## gaseous AsOBr3, name: tribromooxoarsenic
binary-encounter-Bethe (BEB) theory on Hartree-Fock orbitals with an ωB97M-V threshold results
remark: not checked against measurements
total electron-impact ionization cross section at 12 eV: 0.331 Å²
total electron-impact ionization cross section at 15 eV: 2.19 Å²
total electron-impact ionization cross section at 20 eV: 5.89 Å²
total electron-impact ionization cross section at 30 eV: 10.7 Å²
total electron-impact ionization cross section at 50 eV: 14.5 Å²
total electron-impact ionization cross section at 70 eV: 15.1 Å²

## gaseous Ge(OMe)4, name: tetramethoxygermane
binary-encounter-Bethe (BEB) theory on Hartree-Fock orbitals with an ωB97M-V threshold results
remark: not checked against measurements
total electron-impact ionization cross section at 12 eV: 0.424 Å²
total electron-impact ionization cross section at 15 eV: 1.78 Å²
total electron-impact ionization cross section at 20 eV: 5.29 Å²
total electron-impact ionization cross section at 30 eV: 11.7 Å²
total electron-impact ionization cross section at 50 eV: 17.7 Å²
total electron-impact ionization cross section at 70 eV: 19.5 Å²

## gaseous SnH2Br2, name: dibromodihydridotin
binary-encounter-Bethe (BEB) theory on Hartree-Fock orbitals with an ωB97M-V threshold results
remark: not checked against measurements
total electron-impact ionization cross section at 12 eV: 0.529 Å²
total electron-impact ionization cross section at 15 eV: 2.61 Å²
total electron-impact ionization cross section at 20 eV: 5.99 Å²
total electron-impact ionization cross section at 30 eV: 9.93 Å²
total electron-impact ionization cross section at 50 eV: 12.4 Å²
total electron-impact ionization cross section at 70 eV: 12.4 Å²

## gaseous PtOF, name: fluorooxoplatinum
binary-encounter-Bethe (BEB) theory on Hartree-Fock orbitals with an ωB97M-V threshold results
remark: not checked against measurements; its ionization threshold is unsure; Hartree-Fock's electronic state may differ from DFT's; a ground state's spin is unsure
total electron-impact ionization cross section at 12 eV: 0.0336 Å²
total electron-impact ionization cross section at 15 eV: 0.472 Å²
total electron-impact ionization cross section at 20 eV: 1.78 Å²
total electron-impact ionization cross section at 30 eV: 4.05 Å²
total electron-impact ionization cross section at 50 eV: 6.22 Å²
total electron-impact ionization cross section at 70 eV: 6.99 Å²

## gaseous ZnH(CF3), name: hydrido(trifluoromethyl)zinc
binary-encounter-Bethe (BEB) theory on Hartree-Fock orbitals with an ωB97M-V threshold results
remark: not checked against measurements
total electron-impact ionization cross section at 12 eV: 0.0809 Å²
total electron-impact ionization cross section at 15 eV: 0.439 Å²
total electron-impact ionization cross section at 20 eV: 1.26 Å²
total electron-impact ionization cross section at 30 eV: 3.33 Å²
total electron-impact ionization cross section at 50 eV: 5.72 Å²
total electron-impact ionization cross section at 70 eV: 6.75 Å²

## gaseous W(vinyl)F5, name: pentafluoro(vinyl)tungsten
binary-encounter-Bethe (BEB) theory on Hartree-Fock orbitals with an ωB97M-V threshold results
remark: not checked against measurements; Hartree-Fock's electronic state may differ from DFT's
total electron-impact ionization cross section at 12 eV: 0.113 Å²
total electron-impact ionization cross section at 15 eV: 0.545 Å²
total electron-impact ionization cross section at 20 eV: 1.69 Å²
total electron-impact ionization cross section at 30 eV: 5.38 Å²
total electron-impact ionization cross section at 50 eV: 9.46 Å²
total electron-impact ionization cross section at 70 eV: 11.1 Å²

## gaseous TaHCl4, name: tetrachlorohydridotantalum
binary-encounter-Bethe (BEB) theory on Hartree-Fock orbitals with an ωB97M-V threshold results
remark: not checked against measurements; Hartree-Fock's electronic state may differ from DFT's
total electron-impact ionization cross section at 12 eV: 0.142 Å²
total electron-impact ionization cross section at 15 eV: 1.29 Å²
total electron-impact ionization cross section at 20 eV: 5.36 Å²
total electron-impact ionization cross section at 30 eV: 10.7 Å²
total electron-impact ionization cross section at 50 eV: 15.0 Å²
total electron-impact ionization cross section at 70 eV: 15.8 Å²

## gaseous NiFCl, name: chlorofluoronickel
binary-encounter-Bethe (BEB) theory on Hartree-Fock orbitals with an ωB97M-V threshold results
remark: not checked against measurements; Hartree-Fock's electronic state may differ from DFT's
total electron-impact ionization cross section at 12 eV: 0.0196 Å²
total electron-impact ionization cross section at 15 eV: 0.548 Å²
total electron-impact ionization cross section at 20 eV: 1.86 Å²
total electron-impact ionization cross section at 30 eV: 3.90 Å²
total electron-impact ionization cross section at 50 eV: 5.83 Å²
total electron-impact ionization cross section at 70 eV: 6.45 Å²